First-principles data

| formula | symmetry | system | theory | remark | result |
|---|---|---|---|---|---|
| gas-phase abstraction pathway from AlF3 + SiH3 to AlF2 + SiH3F | - | - | PBE0-D3(BJ)//ωB97X-D3(BJ) | - | enthalpy change from reactants to products at 298 K 15.7 kJ/mol |
| unimolecular gas-phase decomposition of RuBr2(CO)2 to RuBr2(CO) + CO | - | - | B2GP-PLYP-D3(BJ)//ωB97X-D3(BJ) | not checked against measurements | bond strength (BDE, 0 K) 1.95 eV |
| bare Ru(0001) | - | reaction Ru(dmpd)2 → C14H21Ru* + H* (by C-H scission; Ru(dmpd)2 = bis(2,4-dimethylpentadienyl)ruthenium) at a full inhibitor layer of aniline (bound by aniline → C6H6N* + ½ H2; 1.9 per nm²), 1.57 nm² cell | rev-vdW-DF2//r2SCAN+rVV10 | not checked against measurements | transition-state energy referenced to the reactants at infinite separation 0.33 eV; barrier height measured from the adsorbed state 1.24 eV; ΔETS = ETS(with inhibitor) − ETS(without inhibitor), best site on each surface 3.29 eV; ΔE_rxn (separated reactants → adsorbed products) -0.53 eV |
| breakdown of Hf(HBr)(NH)Br2 already adsorbed on Hf/N-terminated HfN(100) into Hf(NH)Br2* and HBr* | - | - | harmonic transition-state theory on RPBE//rev-vdW-DF2 | freeing the products takes more than this barrier; a reactant or product has no intact minimum; further bonds break past the saddle | log10 of the forward rate constant in s⁻¹ at 200 °C 12.1; log10 of the forward rate constant in s⁻¹ at 300 °C 12.2; log10 of the forward rate constant in s⁻¹ at 400 °C 12.3 |
| pair of neutral B and S atoms in vacuum | - | most stable electronic state found, E = 0 for the dissociated atoms | scalar-relativistic PBE0 | not checked against measurements | two-body interaction energy at 0.7 Å separation 91.19 eV; two-body interaction energy at 0.8 Å separation 58.51 eV; two-body interaction energy at 0.9 Å separation 35.29 eV; two-body interaction energy at 1 Å separation 19.04 eV; two-body interaction energy at 1.1 Å separation 8.292 eV; two-body interaction energy at 1.2 Å separation 1.554 eV |
| Ti(OMe)4 adsorbed on bare Cu(111) | - | molecular adsorption, coverage 1.14 nm⁻² | rev-vdW-DF2 | the same calculation in r2SCAN+rVV10 missed its lab check; counts from the monomer, though the vapour can be largely dimers | electronic adsorption energy ΔE_ads, exothermic negative -0.83 eV |
| interstitial B inside the layer in free-standing monolayer 2H-WS2 | - | - | dielectric-dependent range-separated hybrid r2SCAN | - | upper limit of the stable charge-state range 1 e; minimum stable defect charge q_min -1 e |
| HCHO* → HCO* + H* on the Sc/Si-terminated ScSi(010) surface (lattice constants c < a < b) | - | - | RPBE//rev-vdW-DF2 | - | ETS − EIS, with the adsorbed reactant as initial state 1.06 eV; transition-state energy relative to the gas-phase reactant -0.56 eV |
| gas-phase dissociation SiMeCl → SiMe + Cl | - | - | PBE0-D3(BJ)//ωB97X-D3(BJ) | not checked against measurements | bond strength (BDE, 0 K) 4.49 eV |
| Mg3In | P63/mmc, no. 194 | at the r2SCAN equilibrium geometry | r2SCAN | - | ρ₀λ product along a (constant mean free path approximation) 10.7 ×10⁻¹⁶ Ω m²; c-axis ρ₀λ figure of merit in the constant-mean-free-path approximation 10.0 ×10⁻¹⁶ Ω m²; ρλ product (constant mean free path, from the direction-averaged conductivity) 10.5 ×10⁻¹⁶ Ω m² |
| gaseous AlOCl2 | - | name: dichlorooxoaluminium | ωB97X-D3(BJ) | - | harmonic vibrational frequency of mode 1 of 6 (ascending order) 146 cm^-1; harmonic vibrational frequency of mode 2 of 6 (ascending order) 169 cm^-1; harmonic vibrational frequency of mode 3 of 6 (ascending order) 224 cm^-1; harmonic vibrational frequency of mode 4 of 6 (ascending order) 442 cm^-1; harmonic vibrational frequency of mode 5 of 6 (ascending order) 647 cm^-1; harmonic vibrational frequency of mode 6 of 6 (ascending order) 846 cm^-1 |
| reaction CoH(tmeda)Cl* + H* → Co(tmeda)Cl* + H2* on Al/Co-terminated CoAl(110) | - | tmeda: tetramethylethylenediamine | r2SCAN+rVV10//rev-vdW-DF2 | the same calculation in rev-vdW-DF2 missed its lab check; the energy of spin polarization is rev-vdW-DF2's; the program warned about an electronic state; may be too high, as its change with spin is borrowed; the slab's lower magnetic state isn't used | ETS − EIS, with the reactants adsorbed separately as the initial state 1.97 eV |